Computed values

Compound  Space group  Case  Theory  Remark  Result
atomic O adsorbed on Ru(0001) precovered with 5.9 I per nm²  -  1.02 nm² cell  rev-vdW-DF2  -  Bader charge on the adsorbate (net) -0.86 e; adsorption-induced work function change 0.17 eV; highest harmonic vibrational frequency of the adsorbate 486 cm⁻¹
the reaction Pt(acac)2(g) + H2(g) → Pt(s) + 2 CH3C(O)CHCCH2(g) + 2 H2O(g)  -  acac: acetylacetonate  optB88-vdW//rev-vdW-DF2  this method missed its lab check, putting depositions too far uphill  reaction energy from total electronic energies 2.39 eV; reaction Gibbs energy at 200 °C with all gaseous species at partial pressures of 1 bar 0.29 eV; reaction Gibbs energy at 300 °C with all gaseous species at partial pressures of 1 bar -0.13 eV; reaction Gibbs energy at 400 °C with all gaseous species at partial pressures of 1 bar -0.54 eV
In-Ga-Zn oxide (amorphous, 1:3:2 metal atomic ratio)  -  Ga atom (bonded to 4 O at 1.84 to 1.90 Å), melt-quench model no. 1, without defects  r2SCAN  such values missed their lab check; a learned potential made the glass  C_Q (e²qQ/h) of ⁷¹Ga 11.7 MHz; ηQ 0.54
free pair of neutral fluorine and calcium atoms  -  spin-polarized (unrestricted), lowest state found  scalar-relativistic r²SCAN  -  difference between the numbers of majority- and minority-spin electrons at 0.125 Å 1; difference between the numbers of majority- and minority-spin electrons at 0.15 Å 1; difference between the numbers of majority- and minority-spin electrons at 0.2 Å 1; difference between the numbers of majority- and minority-spin electrons at 0.25 Å 1; difference between the numbers of majority- and minority-spin electrons at 0.3 Å 1; difference between the numbers of majority- and minority-spin electrons at 0.35 Å 1
TiO2 (anatase, 8 f.u.) with Ca on 1 of the Ti sites and 2 H in interstitial positions  -  lowest in energy of the arrangements tried, cell shape and volume relaxed  r²SCAN+rVV10  this method missed its lab check; these methods wrongly put other TiO2 phases below rutile  ΔE vs. rutile -1.4 meV per formula unit
ZrO2 with the tetragonal P42/nmc structure  -  εxx = εyy = -1% referred to the polar phase's (011) plane, this phase's own lowest-energy orientation  PBEsol  not checked against measurements  pseudocubic short-axis length 5.055 Å; middle pseudocubic lattice parameter 5.055 Å; longest pseudocubic axis 5.204 Å
the gas-phase dissociative electron attachment e⁻ + Al(SiMe3)Cl2 → AlCl2⁻ + SiMe3  -  -  B2GP-PLYP-D3(BJ)//ωB97X-D3(BJ)  not checked against measurements  thermochemical onset at 0 K 0.82 eV
dissociative electron ionisation of an isolated GeCl2Br2 molecule into GeCl2Br⁺, atomic bromine and 2 outgoing electrons  -  -  CCSD(T)//ωB97X-D3(BJ)  not checked against measurements  thermochemical onset at 0 K 11.47 eV
wurtzite ZnO  P63mc  Zr on Zn's site, charge +2, no free-carrier scattering, 1e20 defects/cm³, averaged over directions  PBEsol (partly with r²SCAN force constants) + T-matrix and Boltzmann transport  the same calculation in r2SCAN missed its lab check on dopants that give free carriers; the change in the bonds probably reaches beyond the atoms calculated  lattice thermal conductivity at room temperature with defect scattering from the mass difference only 44.1 W/(m·K)
amorphous Al2O3 surface with an OH density of 7.2 nm⁻²  -  reaction [C6H6N]* + MoOF4 → F* + [C6H6N]MoOF3 at a full inhibitor layer of aniline (bound by aniline + OH* → C6H6N* + H2O; 4.5 per nm²), 1.11 nm² of surface per supercell  HSE06-D3(BJ)//r²SCAN+rVV10  not checked against measurements; from a constrained structure, not a true saddle; one patch of a glass that a learned potential made; the slab has a lower form; the top may be a constrained point on the way into the layer  ΔE‡ relative to the separated reactants 0.47 eV
Si-I  -  complex formed by aluminum on a lattice site and aluminum on a lattice site, charge -1, spin 1/2, about D3d symmetry, nucleus: Si with 4 Si at 2.36 Å, 4.37 Å from the atom with the most spin, mean of 6 alike  DD-PBE0 on HSE06 geometries  -  ∫(ρ↑ − ρ↓) dV over the atom's Voronoi cell 0.000 electrons
Ru2 Si1  Pnma, orthorhombic  single-crystalline, (110) top surface, I ∥ [1-10], specularity parameter p = 0 at all surfaces  r²SCAN + a Boltzmann size-effect model  not checked against measurements; its bulk resistivity comes from a calculation that missed its lab check  ρ(295 K) of a square wire, w = h = 5 nm 68.8 μΩ-cm; ρ(295 K) of a square wire, w = h = 10 nm 57.2 μΩ-cm; ρ(295 K) of a square wire, w = h = 20 nm 51.4 μΩ-cm